{"formula": "wurtzite MgTe", "xc": "diffusion Monte Carlo on cohesion (with LDA's fixed nodes, against r2SCAN+rVV10)", "cohesive energy correction ΔE_coh from diffusion quantum Monte Carlo [eV atom⁻¹]": -0.09}
{"formula": "BrF3", "sg": "Cmc21", "xc": "diffusion Monte Carlo on cohesion (with LDA's fixed nodes, against r2SCAN+rVV10)", "cohesive energy correction ΔE_coh from diffusion quantum Monte Carlo [eV atom⁻¹]": -0.23}
{"formula": "cubic SrF2", "sg": "Fm-3m", "xc": "diffusion Monte Carlo on cohesion (with LDA's fixed nodes, against r2SCAN)", "cohesive energy correction ΔE_coh from diffusion quantum Monte Carlo [eV atom⁻¹]": -0.01}
{"formula": "CO2", "sg": "P42/mnm", "xc": "diffusion Monte Carlo on cohesion (with LDA's fixed nodes, against r2SCAN)", "cohesive energy correction ΔE_coh from diffusion quantum Monte Carlo [eV atom⁻¹]": -0.05}
{"formula": "Ba2SrB2O6", "sg": "C2/m", "xc": "diffusion Monte Carlo on cohesion (with LDA's fixed nodes, against r2SCAN)", "cohesive energy correction ΔE_coh from diffusion quantum Monte Carlo [eV atom⁻¹]": -0.10}
{"formula": "T2-Al2MgC2", "xc": "diffusion Monte Carlo on cohesion (with LDA's fixed nodes, against r2SCAN)", "cohesive energy correction ΔE_coh from diffusion quantum Monte Carlo [eV atom⁻¹]": -0.08}
{"formula": "Mg2SeBr2", "sg": "R-3m", "xc": "diffusion Monte Carlo on cohesion (with LDA's fixed nodes, against r2SCAN+rVV10)", "cohesive energy correction ΔE_coh from diffusion quantum Monte Carlo [eV atom⁻¹]": -0.10}
{"formula": "MgLi6I8", "sg": "Fm-3m", "xc": "diffusion Monte Carlo on cohesion (with LDA's fixed nodes, against r2SCAN)", "cohesive energy correction ΔE_coh from diffusion quantum Monte Carlo [eV atom⁻¹]": 0.10}
{"formula": "ScTeI", "sg": "Pmmn", "xc": "diffusion Monte Carlo on cohesion (with LDA's fixed nodes, against r2SCAN+rVV10)", "cohesive energy correction ΔE_coh from diffusion quantum Monte Carlo [eV atom⁻¹]": -0.19}
{"formula": "MgSe", "sg": "I-43m", "xc": "diffusion Monte Carlo on cohesion (with LDA's fixed nodes, against r2SCAN+rVV10)", "cohesive energy correction ΔE_coh from diffusion quantum Monte Carlo [eV atom⁻¹]": -0.13}
{"formula": "Te3SeO12", "sg": "R-3", "xc": "diffusion Monte Carlo on cohesion (with LDA's fixed nodes, against r2SCAN+rVV10)", "cohesive energy correction ΔE_coh from diffusion quantum Monte Carlo [eV atom⁻¹]": -0.47}
{"formula": "anti-CdCl2-type Cs2O", "xc": "diffusion Monte Carlo on cohesion (with LDA's fixed nodes, against r2SCAN)", "cohesive energy correction ΔE_coh from diffusion quantum Monte Carlo [eV atom⁻¹]": 0.00}
{"formula": "Cs2IF", "sg": "P4/nmm", "xc": "diffusion Monte Carlo on cohesion (with LDA's fixed nodes, against r2SCAN)", "cohesive energy correction ΔE_coh from diffusion quantum Monte Carlo [eV atom⁻¹]": 0.06}
{"formula": "Sr3AsP", "sg": "R3c", "xc": "diffusion Monte Carlo on cohesion (with LDA's fixed nodes, against r2SCAN)", "cohesive energy correction ΔE_coh from diffusion quantum Monte Carlo [eV atom⁻¹]": -0.18}
{"formula": "SiNF", "sg": "Pca21", "xc": "diffusion Monte Carlo on cohesion (with LDA's fixed nodes, against r2SCAN)", "cohesive energy correction ΔE_coh from diffusion quantum Monte Carlo [eV atom⁻¹]": 0.05}
{"formula": "B4C", "sg": "Cc", "xc": "diffusion Monte Carlo on cohesion (with LDA's fixed nodes, against r2SCAN)", "cohesive energy correction ΔE_coh from diffusion quantum Monte Carlo [eV atom⁻¹]": -0.12}